When the reaction O-SiH(NMe2)2* + tBuOH → O-SiH(NMe2)(OtBu)* + HNMe2 (co-reactant's ligand exchange; following O-H* + SiH(NMe2)3 → O-SiH(NMe2)2* + HNMe2; the grafted Si is bonded to one O of the surface) on α-cristobalite SiO2(101) with a single-silanol density of 4.9 nm⁻² (slab area 1.63 nm² per cell) is calculated with HSE06-D3(BJ)//r2SCAN+rVV10 (remark: not checked against measurements), the reactant E_ad (negative for exothermic adsorption) is -0.88 eV, the reaction energy after byproduct desorption, relative to the separated reactants is -0.41 eV, the net energy change from isolated reactants to isolated products at the most favorable site examined is -0.62 eV, the pre-desorption reaction energy E_rxn (vs. separated reactants) is -0.80 eV and the desorption energy E_des of the gaseous product is 0.39 eV. When a surface Hf atom (bonded to 7 O; 1.5 Å below the adsorbate-free surface's top heavy atom) beside intact adsorbed Ti(OMe)4 on OH-terminated m-HfO2(-111) (terminal OH: 2.3 nm⁻², bridging OH: 2.3 nm⁻²) (adsorbed at a surface density of 0.76 × 10¹⁴ per cm²) is calculated with PBEsol ΔSCF on r2SCAN+rVV10 geometries (remark: its lab check passed, but had no case like this; a bond of the surface opens; less sure for a transition metal in a compound), the Hf 4f7/2 binding energy shift relative to the substrate peak is -0.13 eV.